When the (10-1) surface plane of triclinic CoFe3Si4 (P1, triclinic) is calculated with r2SCAN, the surface energy γ is 2.26 J m-2.
Measurements on V2O3 (corundum, R-3c) find a density of 4.87 g/cm³ (given as specific gravity). We ran r2SCAN+U on V2O3 (Ibca) and found that its mass density is 4.78 g/cm3 and its energy relative to the most stable decomposition products is -46 meV/atom.
We ran r2SCAN on monoclinic Cd3HgGeTe6 (C2, monoclinic) and found that its largest principal value of the r2SCAN BTE lattice thermal conductivity tensor at 300 K is 1.21 W/mK.
We ran r2SCAN+U on monoclinic Ti3Cu3O8 (C2/m, monoclinic) and found that its atomic volume is 15.9 Å³ per atom.
When trigonal Mg2CaAsP (P3m1, trigonal) is calculated with r2SCAN, the atomic volume is 22.3 Å³ per atom.
We ran HSE06 on triclinic In4Rb9As7 (P-1, triclinic) and found that its calculated bandgap is 0.99 eV.
In the lab, Rb2Si2O5 (phase not stated) shows a formation enthalpy of -564.7 kcal/mol (single crystal, 298 K). When Rb2Si2O5 (C2/c) is calculated with r2SCAN, the ΔEf is -2.71 eV per atom.
When tetragonal GaCo4FeMnSi (P4/mmm, tetragonal) is calculated with r2SCAN, the atomic volume is 11.1 Å³ per atom.
When hexagonal Ru6Ti6GeAsP4 (P-62m, hexagonal) is calculated with r2SCAN+rVV10, the ΔEf is -0.99 eV per atom.
We ran r2SCAN on the (111) surface of Rb2Pd (Fm-3m) and found that its ionisation energy is 2.33 eV.
We ran an optimally tuned hybrid with spin-orbit coupling on triclinic ordered LaGa1.5Al0.5N3 (P1, triclinic) and found that its calculated bandgap is 2.77 eV.
We ran r2SCAN+rVV10 on rhombohedral Ga2HgSi6Se2 (R-3m, rhombohedral) and found that its ΔEf is -0.22 eV per atom.
We ran r2SCAN on orthorhombic NiFeGd (Imma, orthorhombic) and found that its bulk modulus is 104 GPa.
When tetragonal ordered MgBe4Se4.25S0.75 (P-4m2, tetragonal) is calculated with r2SCAN+rVV10, the bulk modulus is 76 GPa.
We ran Boltzmann equation in PET-MAD, on a structure that the potential relaxed and DFT didn't on CdIn2GeP4 (I-42m) (temperature: 300) and found that its average lattice thermal conductivity at 300 K from the Boltzmann transport equation with a machine-learned potential is 19.36 W/mK, its maximum directional lattice thermal conductivity κ_lat at T = 300 K (BTE with MLIP force constants) is 19.96 W/mK, its lattice thermal conductivity along the least conductive direction at 300 K (BTE, machine-learned potential) is 18.16 W/mK, its lattice thermal conductivity anisotropy ratio κ_max/κ_min at 300 K (BTE, machine-learned potential) is 1.10, its average lattice thermal conductivity without isotope scattering at 300 K from the Boltzmann transport equation with a machine-learned interatomic potential is 20.07 W/mK and its average fractional linewidth Γ/ω at T = 300 K from the phonon BTE with an ML potential is 0.54 %.
We ran HSE06 on monoclinic AuS (C2/m, monoclinic) and found that its calculated smallest direct gap is 1.91 eV.
We ran r2SCAN on trigonal SnTi2Al2GeSiO13 (P3, trigonal) and found that its ε_elec from r2SCAN is 3.66.
We ran r2SCAN on Ta3Ni2Be7 (R-3m) and found that its net magnetization is 0.00 μB per atom.
When CuRu2O4 (Fd-3m) is calculated with r2SCAN, the calculated bandgap is 0.00 eV.
We ran HSE06 on NaLiMnTe2 (P3m1) and found that its birefringence at 248 nm from the HSE06 band structure is 0.323 and its n(248 nm, HSE06) is 2.77.
We ran r2SCAN+rVV10 on HfBeSi (P63/mmc) and found that its net magnetization is 0.00 μB per atom.
When rhombohedral WTaNa2O6 (R-3, rhombohedral) is calculated with r2SCAN, the line resistivity at 8 nm linewidth and 300 K (square cross-section, r2SCAN) is 37.7 uOhm cm.
We ran r2SCAN+rVV10 on orthorhombic ordered AuIn0.5Al0.5Te2 (I222, orthorhombic) (temperature: 300) and found that its c-axis lattice thermal conductivity at 300 K from the Boltzmann transport equation with r2SCAN is 1.53 W/mK.
We ran r2SCAN on cubic ReNbTi2 (F-43m, cubic) and found that its atomic volume is 16.4 Å³ per atom.
When rhombohedral AuSiAs (R-3, rhombohedral) (temperature: 600, bands: hse06, doping: 21) is calculated with Boltzmann transport at a constant relaxation time (r2SCAN's bands fitted to HSE06's, with spin-orbit coupling), the Seebeck coefficient at 600 K and a hole concentration of 10²¹ cm⁻³ in the constant relaxation time approximation is 97 uV/K, the conductivity effective mass m*c at 600 K for a hole concentration of 10²¹ cm⁻³ is 1.27 m0, the Nv*K* (p = 10²¹ cm⁻³, T = 600 K) is 1.6, the power factor S²σ at optimal hole doping at 600 K for a relaxation time of 10 fs is 24.2 μW/(cm K²), the p-type PF_max (best axis, 600 K, τ = 10 fs) is 32.0 μW/(cm K²) and the p-type PF_best/PF_worst at 600 K and the optimal doping for the best axis is 1.6.
When Y3Sb5O12 (I-43m) is calculated with HSE06, the calculated smallest direct gap is 4.26 eV and the calculated energy gap including spin-orbit interaction is 4.23 eV.
We ran r2SCAN+D4 on monoclinic AlBSe3 (Cc, monoclinic) and found that its atomic volume is 20.9 Å³ per atom.
We ran Boltzmann equation in r2SCAN on monoclinic NbIrRbO6 (Cm, monoclinic) (temperature: 300) and found that its mean phonon Γ/ω (r2SCAN, 300 K) is 4.2 % and its off-diagonal share of the lattice thermal conductivity at 300 K from r2SCAN Boltzmann transport is 29.48 %.
We ran r2SCAN with independent particles and HSE06's gap, where absorption reaches 1 per μm on tetragonal ordered PbHf0.25Ti0.75O3 (I4mm, tetragonal) (remark: 0.76 eV above the gap) and found that its photon energy at which the absorption coefficient reaches 1 μm⁻¹ is 4.19 eV.
When tetragonal NbNF (I4_1md, tetragonal) is calculated with r2SCAN, the ΔEf is -1.69 eV per atom.
We ran r2SCAN on monoclinic TiYO3F (C2/m, monoclinic) and found that its shear elastic modulus is 43 GPa and its Young's modulus E is 111 GPa.
We ran HSE06 on triclinic Sn6Cu6Pb3Sr3Ba6Sb2S32 (P1, triclinic) and found that its ΔEf is -1.04 eV per atom.